Simulation summary

| Formula | Symmetry | System | Functional | Magnetization M [μB/atom] |
|---|---|---|---|---|
| CoNiIn | #156 | biaxial ε$_{∥}$ = +2%, (0001) plane | PBEsol | 0.39 |
| MnCo7 | P4/mmm | - | PBEsol | 1.35 |
| MoVS$_{2}$Te$_{2}$ | #156 | - | PBE+D3(BJ) | 0.12 |
| GdGaGe | #187 | - | PBE | 2.33 |